Crystal	System	Theory	Remark	Result
Sc substituting for Al at the coincidence interface of Al3Sc(111) with Ru(0001)	one antisite atom per 0.87 nm², matched at 3:13 surface cells, rotated by 16.1°, Ru strained by 2.7% and 2.7%	DFT (r2SCAN)	this method missed its lab check; an idealized interface, with no sites tried inside the Ru; the conductor would break within itself first	Rice-Wang change in the work of separation per antisite atom (negative if embrittling) (antisite atom on the Ru fracture surface) -0.28 eV; change in the work of separation per area (antisite atom on the Ru fracture surface) -0.05 J/m²
Mo substituting for Si at the coincidence interface of tetragonal MoSi2(110) with Ru(0001)	one antisite atom per 1.24 nm², matched at 7:19 surface cells, rotated by 4.2°, Ru strained by 1.6% and 1.3%	DFT (r2SCAN)	this method missed its lab check; an idealized interface, with no sites tried inside the Ru; the conductor would break within itself first	Rice-Wang change in the work of separation per antisite atom (negative if embrittling) (antisite atom on the MoSi2 fracture surface) -0.19 eV; change in the work of separation per area (antisite atom on the MoSi2 fracture surface) -0.02 J/m²
Al-site Ir at the [1-10] symmetric tilt Σ3 (112) grain boundary in CsCl-type IrAl	one antisite atom per 0.88 nm²	RPBE	not checked against measurements	Rice-Wang change in the work of separation per antisite atom (negative if embrittling) (antisite atom at its most stable site on either fracture surface) 0.57 eV
Ni substituting for Al at the metastable form of the coincidence interface of NiAl(110) with N-terminated wurtzite AlN(000-1)	one antisite atom per 0.93 nm², matched at 8:11 surface cells, rotated by 12.4°, AlN strained by 3.7% and -2.7%	RPBE	the same calculation in r2SCAN missed its lab check; an idealized interface, with no sites tried inside the AlN; the clean interface may be only metastable; the conductor would break within itself first; the fracture surfaces are metastable	Rice-Wang change in the work of separation per antisite atom (negative if embrittling) (antisite atom on the NiAl fracture surface) 0.18 eV